Calculated properties

Task: estimate the PBEsol result for interstitial oxygen in the asymmetric Σ75 52.2° grain boundary (3 -4 0)/(2 -11 10) of body-centred cubic molybdenum (site ranked 104 of 142 from the most stable by a learned potential, 0.67 solute atoms per nm²) (remark: not checked against measurements).
Answer: binding energy relative to the solute's most stable bulk Mo site, negative when bound -0.95 eV